Hf5Ti3Cr6 in Pm by HSE06 (remark: doubtful: it includes the strain energy of another functional's geometry) -> formation energy per atom 0.58 eV atom⁻¹
SnNaF2Br in P21/m by r2SCAN -> formation energy per atom -2.23 eV atom⁻¹
SnAlBa6Sb in P-6 by r²SCAN-L (remark: doubtful: it includes the strain energy of another functional's geometry) -> formation energy per atom -0.64 eV atom⁻¹
WO2 in R3m by RPA@r²SCAN -> formation energy per atom -1.95 eV atom⁻¹; vs experiment: WO2 (P21/c): formation enthalpy = -562.8 kJ/mol, or -1.944 eV/atom
PbV in P213 by PET-OMat-S (machine-learned potential) -> formation energy per atom 0.57 eV atom⁻¹
BaKTeF in P4/nmm by r2SCAN -> formation energy per atom -2.47 eV atom⁻¹
CdPb2SeTe2 in I4/mmm by HSE06 (remark: doubtful: it includes the strain energy of another functional's geometry) -> formation energy per atom -0.46 eV atom⁻¹
RuZr6C in P-1 by MACE-MPA-0 (machine-learned potential) -> formation energy per atom -0.29 eV atom⁻¹
FeAl6Ge2 in P-62m by MACE-MPA-0 (machine-learned potential) -> formation energy per atom -0.09 eV atom⁻¹
FeCoAl in P3m1 by LDA -> formation energy per atom -0.39 eV atom⁻¹
B2PSb in P3m1 by PBEsol -> formation energy per atom 0.13 eV atom⁻¹
FeMgRbCsH6 in P3m1 by HSE06 -> formation energy per atom -0.25 eV atom⁻¹
SrP2PtO6 in R-3m by PBEsol -> formation energy per atom -1.78 eV atom⁻¹
NbScSrBaO6 in R3 by SOGGA (remark: doubtful: it includes the strain energy of another functional's geometry) -> formation energy per atom -3.18 eV atom⁻¹
Ti2Al2O7 in C2/m by SCAN+rVV10 -> formation energy per atom -3.28 eV atom⁻¹
Sc4IrCu3 in I4/mmm, I4/mmm order with 42% unlike pairs by HSE06 (remark: doubtful: it includes the strain energy of another functional's geometry) -> formation energy per atom -0.53 eV atom⁻¹
Au5Os4 in I4/mmm by HSE06 -> formation energy per atom 0.59 eV atom⁻¹
HgAuHf4C2 in P-6m2 by MACE-MPA-0 (machine-learned potential) -> formation energy per atom -0.72 eV atom⁻¹
PdLaCu in P-62m by PBEsol -> formation energy per atom -0.49 eV atom⁻¹
ZnRbSeH in R-3m by PBEsol -> formation energy per atom -0.61 eV atom⁻¹
V4GaIn3O16 in C2 by PBEsol -> formation energy per atom -2.10 eV atom⁻¹
Ca2Sr2SiGe in P-4m2 by PET-MAD-S 1.6 (machine-learned potential) -> formation energy per atom -0.58 eV atom⁻¹
Ca4Se3 in R-3m by rev-vdW-DF2 -> formation energy per atom -1.76 eV atom⁻¹
Ag4SeF2 in I4/mmm by HSE06 (remark: doubtful: it includes the strain energy of another functional's geometry) -> formation energy per atom -0.62 eV atom⁻¹